Simulation summary

cubic Zr3AlO (zirconium aluminum oxide) [Pm-3m] | PBEsol | net magnetization: 0.00 μB/atom
orthorhombic CdAsP [Pna2_1], temperature: 300 | Boltzmann equation in r²SCAN | Tr(κL)/3 (r2SCAN, T = 300 K): 6.15 W/(m K) | lattice thermal conductivity along the least conductive direction at room temperature (BTE, r2SCAN): 5.44 W/(m K) | ratio of κL in the most conductive direction to that in the least conductive at room temperature (Boltzmann transport, r²SCAN): 1.20 | mean fractional phonon linewidth at room temperature from r²SCAN Boltzmann transport calculations: 1.28 % | ratio of coherence conductivity κc to total lattice thermal conductivity κL at room temperature (BTE with the r2SCAN functional): 0.94 %
(20-21) Nb4SiC3 MAX phase surface | r²SCAN+rVV10 | surface formation energy: 2.54 J m⁻²
cubic Y2Mo2O7 (yttrium molybdenum oxide) [Fd-3m] | r2SCAN | polarised reflectance contrast ΔR at 633 nm: 0 points